Simulation summary

- 4H-SiC [P63mc], P on C's site next to P on Si's site, in its lowest form at each charge: DD-r²SCAN (remark: the pair may not be bound; not checked against measurements) relaxation volume of the defect with charge +2, electron chemical potential at the VBM 9.4 Å^3, charge-state +2 relaxation volume, Fermi level pinned to the conduction band edge 10.4 Å^3, ∂E^f/∂ε_biax, (001) plane, tensile ε > 0, q = +2, E_F = VBM -320 meV/%, dE_f/dε for uniaxial stress ∥ [100] (ε > 0 in tension, q = +2, E_F = E_VBM, min. over orientations) -130 meV/%, max ∂E_form/∂ε for [100] uniaxial stress, tension positive, maximum taken over orientations, charge state q = +2, ε_F = VBM -123 meV/%
- Si-O bond breaking by H3PO4 in the water-solvated Si(OSiH3)(CH3)2-OSiH3 cluster model of a low-permittivity organosilicate, 3 further explicit waters, etchant at 1 mol/L, direct path with no adduct: ωB97M-V/SMD//B3LYP-D4 (remark: this method missed its lab check) Gibbs energy change ΔG for forming the prereaction complex from the separated reactants at 25 °C 30.4 kJ mol⁻¹, activation free energy with respect to the isolated reactants at 25 °C (Si–O scission with new Si–O bond formation and 4 H transfers) 94.0 kJ mol⁻¹, Gibbs free energy of the product complex relative to the separated reactants at 25 °C 21.4 kJ mol⁻¹
- AlI adsorbed on Al/Ir-terminated IrAl(110): detailed balance with unit sticking on r²SCAN+rVV10//rev-vdW-DF2 (remark: the same calculation in rev-vdW-DF2 missed its lab check on binding energies) log10 of the thermal desorption rate constant k_des in s⁻¹ at 200 °C -25.3, log10 of the thermal desorption rate constant k_des in s⁻¹ at 300 °C -18.1, log10 of the thermal desorption rate constant k_des in s⁻¹ at 400 °C -13.0
- Ir [Fm-3m], under a constant hydrostatic tension of 2 GPa, in tension along [111], other stresses relaxed, stress and strain counted from the hydrostatic state: r2SCAN meta-GGA (remark: past the first instability in r2SCAN) minimum Ir–Ir distance at maximum stress among atoms that are neighbors in the unstrained crystal 2.65 angstrom, longest Ir–Ir bond length at peak stress (bonds as defined in the unstrained crystal) 3.03 angstrom
- Cu [Fm-3m], substitutional Mo (MoCu): PBEsol + defect scattering theory dρ_0/dc (c → 0) 17.9 μΩ cm per at.%
- bare Mo(110), tetrakis(dimethylamido)molybdenum adsorbed on a full inhibitor layer of (dimethylamino)trimethylsilane (bound by SiMe3(NMe2) → SiC5H14N* + ½ H2; 2.0 per nm²), 1.54 nm² cell: rev-vdW-DF2//r²SCAN+rVV10 (remark: not checked against measurements) non-dissociative adsorption energy (negative if bound) -0.54 eV
- gaseous Si3H8, 10 Pa in 100 Pa of N2: unimolecular rate theory on ωB97M(2)//PBE0-D3(BJ) (remark: the same calculation in ωB97M-V missed its lab check on main-group rates) log10 of an upper bound on the total one-step unimolecular decomposition rate in s⁻¹ at 100 °C -13.5, log10 of an upper bound on the total one-step unimolecular decomposition rate in s⁻¹ at 200 °C -6.9, log10 of an upper bound on the total one-step unimolecular decomposition rate in s⁻¹ at 300 °C -2.7, log10 of an upper bound on the total one-step unimolecular decomposition rate in s⁻¹ at 400 °C 0.3, temperature at which the upper bound on the total single-step unimolecular decomposition rate constant reaches 0.01 s⁻¹ 320 °C
- non-crystalline In–Ga–Zn oxide with [In]:[Ga]:[Zn] = 1:1:4, In atom (bonded to 5 O; to 6 O without the defect; 2.22 Å from the defect) at an O vacancy (charge +2; the missing O was bonded to 1 In, 1 Ga and 1 Zn; nearest metals In at 2.2 Å, Zn at 2.3 Å, Ga at 2.8 Å, Zn at 3.1 Å and Zn at 3.4 Å): r2SCAN meta-GGA (remark: not checked against measurements; a learned potential made the glass; without the cell's charged background, about 0.2 eV higher per unit of positive charge; with the core hole its sign may differ) In 1s binding energy shift in the initial-state approximation, relative to the In mean in the pristine film 0.83 eV, initial-state In 1s core-level binding energy shift relative to the same atom in the defect-free structure 0.70 eV
- tetragonal (P42/nmc) HfO2 with Y on 12.5% of the cation sites, Ge on 6.25% of the cation sites and compensating vacancies on 3.12% of the O sites, stress-free, one quasi-random Hf26Y4Ge2O62 cell: r2SCAN meta-GGA (remark: the same calculation in r2SCAN+rVV10 missed its lab check; the tetragonal cell is distorted, and is tetragonal only on average) energy relative to the polar orthorhombic Pca2_1 phase -29.0 meV per formula unit
- zinc-blende GeSi, S substituting for Ge (SGe): r2SCAN meta-GGA QTAIM charge of the S atom with the defect in the +2 charge state -1.17 e, QTAIM charge of the S atom with the defect in the +1 charge state -1.11 e, QTAIM charge of the S atom with the defect in the 0 charge state -1.08 e
- gas-phase reaction LiCl → Li + Cl: PBE0-D3(BJ) R(Li-Cl_LG) in the reactant, LG = leaving group 2.022 angstrom, total Mayer-Wiberg bond order to the leaving ligand 0.30, relaxed force constant of the dissociating bond 141 N/m, q_Bader(LG), reactant (LG = leaving group) -0.92 e, D_e (frozen fragment geometries) 454 kJ mol⁻¹
- AlAu [P21/m], Au vacancy (VAu), the 2e Au site whose nearest neighbor is Al at 2.59 Å, cell with β = 92°: r2SCAN meta-GGA ΔV_rel, 240-site supercell -7.9 Å^3, minimum distance between the vacant lattice site and Al 2.33 angstrom
- an extra Rh atom in amorphous Pd80Si20, relaxed from the largest voids, mean over sites: r2SCAN meta-GGA (remark: a learned potential made the glass) Rh Bader charge in the transition state for the lowest-barrier migration hop -0.44 e, Bader volume of Rh at the saddle point of the lowest-barrier hop 16.5 Å^3, magnetic moment on Rh at the transition state for the lowest-energy-barrier hop 0.0 μB, closest-atom distance from Rh at the transition state of the lowest-barrier diffusion hop 2.31 angstrom
- bare (0001)-oriented ruthenium surface, C atom (in C2H6Al; bonded to 3 H and Al) of the adsorbed product of the step AlMe3 → AlMe2* + Me*, coverage 0.99 per nm²: RPBE ΔSCF on r²SCAN+rVV10 geometries (remark: not checked against measurements; the product may have lower forms) C 1s core-level shift with respect to C bound to 3 H and Al in gaseous TMA, after addition of the adsorbate-free surface work function -1.10 eV
- gaseous ZrS, name: zirconium monosulfide: binary-encounter-Bethe (BEB) theory on Hartree-Fock orbitals with an ωB97M-V threshold (remark: not checked against measurements; its ionization threshold is unsure; Hartree-Fock's electronic state may differ from DFT's; a ground state's spin is unsure; spin-contaminated) total electron ionization cross section at 50 eV 11.3 Å², total electron ionization cross section at 70 eV 10.9 Å², total electron ionization cross section at 100 eV 9.88 Å², total electron ionization cross section at 200 eV 7.17 Å², total electron ionization cross section at 500 eV 3.96 Å², total electron ionization cross section at 1000 eV 2.34 Å²
- vacancy-compensated Sr-doped HfO2 (monoclinic, P21/c) with 6.25% Sr on cation sites and 3.12% vacancies on O sites, clamped to the polar phase's (111) plane at +2% biaxial strain, in its own lowest orientation, one quasi-random Hf30Sr2O62 cell: r²SCAN+rVV10 cell volume normalized per cation site 33.91 Å^3, in-plane film stress, averaged over the two in-plane directions (tensile > 0) -2.5 GPa